Calculations on a neutral V_Al center in Al1 Ba1 Ca1 Cu1 in R3m (28-atom cell, chemical potentials of the pure elements) with r2SCAN+rVV10 yield a defect formation energy of 1.1 eV. Calculations on a Nb_Zr center (site 1 of 2) in Hf4 Ti1 Zr3 in Pmn21 (sublattice concentration 1/12) with r²SCAN yield a density of states within about 0.4 eV of the Fermi level of 0.987 states/eV per atom.